## Si solute at the Σ13(510)[001] symmetric tilt grain boundary of fcc Cu, substituting for Cu, 1.02 solute atoms per nm²
DFT-r2SCAN results
shortest Si-Cu distance: 2.29 Å
Bader charge of the Si solute: 0.18 e
expansion normal to the boundary, relative to the clean one: -0.01 Å